| Formula | Symmetry | System | Functional | Remark | Substitution energy [eV] |
|---|---|---|---|---|---|
| NaLiAsPN4 | I-4 | O substituting for N, 1 in 16 | MACE-MPA-0 (machine-learned potential) | - | -2.4 |
| CsCl-type TiRu | - | $\mathrm{W_{Ti}}$, 1 in 16 | r2SCAN | doubtful | 2.0 |
| Fe | I4/mmm | $\mathrm{Mn_{Fe}}$, 1 in 32 | MACE-MPA-0 (machine-learned potential) | doubtful | -0.1 |
| ordered Ge$_{1.5}$Si$_{1.5}$N$_4$ | P-6 | $\mathrm{C_{N}}$ (next to 3 Ge), 1 in 16 | SevenNet-0 (machine-learned potential) | - | 2.7 |